Calculated properties

Calculations on Au_Pt (8-fold site) in LaPt4Ga6 [P-6m2, hexagonal] (1 in 12) with r²SCAN yield a length of lattice vector a of 7.406 Å, a unit-cell parameter c of 4.042 Å, a mean dopant–neighbour distance over the 8 closest atoms of 2.750 Å and a change in average atomic volume of 0.694 %.
With HSE06, we obtain for Ba2GeP2 [P2_1/c, monoclinic] a computed largest gap near EF of 0.959 eV and a computed HOMO-LUMO gap of 0.959 eV.
With PBEsol, we obtain for C substituting for B in Mg2Sc2Ir4B [I4/mmm] (1 in 4) a density of electronic states g(E) within roughly 0.4 eV on either side of the Fermi level of 0.311 states/eV per atom.
Calculations on Fe2Co3PdPt [Cm, monoclinic] with AM05 yield a magnetization M of 1.59 μB/atom.
With optB88-vdW, we obtain for a 2D slab of RuS [P4/nmm, tetragonal] (1 layer) a computed bandgap of 0.00 eV.
Calculations on Ti3Ga2N [P4_132, cubic] with r²SCAN yield a V/N of 13.3 A^3/atom.
Calculations on the (100) surface plane of ScSbTe [I4/mmm, tetragonal] (6.2 Å film) with SCAN+rVV10 (remark: doubtful: it includes the strain energy of another functional's geometry) yield a surface energy γ of 0.93 J m⁻².
Calculations on Ru_Ir in MgIrCuAl [F-43m, cubic] (1 in 8) with r²SCAN yield an energy of substitution of 0.78 eV.
With PET-OMat-S (machine-learned potential), we obtain for MoBiO4 [Pnc2, orthorhombic] a lowest zone-centre optic mode frequency (negative when imaginary) of 55.48 cm⁻¹.
Calculations on Ag substituting for Mg in MgHgSi2P4 [I-4] (1 in 8) with r²SCAN yield a length of lattice vector a of 5.676 Å, a unit-cell parameter c of 10.40 Å, a mean dopant–neighbour distance over the 4 closest atoms of 2.486 Å and a change in average atomic volume of -0.224 %.
With r2SCAN+rVV10, we obtain for S_Se (site 5 of 5) in ZrPt3Se5Te3 [P3m1, trigonal] (1 in 15) a density of electronic states g(E) within roughly 0.4 eV on either side of the Fermi level of 0.319 states/eV per atom.
With SevenNet-0+D3(BJ) (machine-learned potential), we obtain for Cd5S4Se [I-4] a shear modulus (VRH average) of 9.63 GPa, an isotropic Young's modulus in the Voigt–Reuss–Hill (VRH) scheme of 27.33 GPa, a C11 of 65.06 GPa, a C12 of 48.67 GPa, a C13 of 52.79 GPa and a C33 of 62.26 GPa.
Calculations on PbMgAsO4F [C2/c] with r²SCAN yield an electron effective mass of 0.97 m₀.
With r2SCAN+D3(BJ), we obtain for the (11-20) surface plane of AlBAs2 [R3m, rhombohedral] (7.3 Å film) an electron affinity χ of 4.35 eV.
With r²SCAN, we obtain for YbSb2O4Br [P4/mmm] a length of lattice vector a of 3.723 Å, a unit-cell parameter c of 9.082 Å, a density of 7.395 g/cm^3, a ⟨dNN⟩ of 2.279 Å and a mean Br–neighbor distance (20 nearest neighbors) of 3.560 Å.
Calculations on a 2D slab of Sn2PtS5Se [Cm, monoclinic] (1 layer) with MS-B86bl (remark: doubtful: it includes the strain energy of another functional's geometry) yield an E_form of -0.37 eV/atom.
Calculations on Pd4Se2Te3S3 [P1, triclinic] with rVV10 yield a computed bandgap of 0.00 eV.
Calculations on Sn2PtS6 [C2/m] with rVV10 yield an E_form of -0.51 eV/atom.
With OFR2, we obtain for Cs2AgAuCl5F [Fmm2, orthorhombic] an electron effective mass of 1.04 m₀.
Calculations on Al2BP2As [I-4m2, tetragonal] with r2SCAN+D4+SOC yield a V/N of 17.9 A^3/atom.
Calculations on the (110) surface plane of MgPd5Al4 [P4/mmm, tetragonal] (6.4 Å film) with r²SCAN yield a vacuum work function of 4.64 eV.
With SOGGA, we obtain for Mo substituting for Nb in WC-type NbN [P-6m2] (12.5% Mo) a density of electronic states g(E) within roughly 0.4 eV on either side of the Fermi level of 0.165 states/eV per atom.
With r²SCAN, we obtain for the (001) surface plane of CuPSe [Pnma, orthorhombic] (8.0 Å film) a computed bandgap of 0.00 eV.
With HSE06+D3(BJ), we obtain for Al_Ga (site 2 of 2) in GaSH [P1, triclinic] (1 in 8) a computed largest gap near EF of 3.024 eV and a computed HOMO-LUMO gap of 3.024 eV.